First-principles data

formula & system & method & remark & result \\
\hline
fluorinated bixbyite In2O3(111), with 3.4 bridging F per nm² & surface In atom (bonded to 5 O, and to O of the adsorbate; 1.6 Å below the adsorbate-free surface's top heavy atom) beside reacted acetylacetone (enol) (split into C5H7O2 (on In) and H (on O)), coverage 0.56 per nm² & r2SCAN+rVV10 & other products may be lower & min. In-O bond distance 2.11 Å; maximum bond distance r$_{max}$(In–O) 2.28 Å; length of the In-O bond to the adsorbed species 2.21 Å \\
hydroxylated wurtzite ZnO(0001), with 5.6 bridging OH per nm² & In atom (bonded to 2 O of the surface) of the adsorbed product of the step O-H* + InCp → O-In* + CpH, coverage 0.92 per nm² & r2SCAN+rVV10 & the slab has an unscreened polarization field; the product may have lower forms & distance from In to the nearest surface O atom 2.10 Å; maximum In–O bond distance to the substrate 2.26 Å; height z (z = 0 at the top heavy atom of the adsorbate-free surface) 1.7 Å \\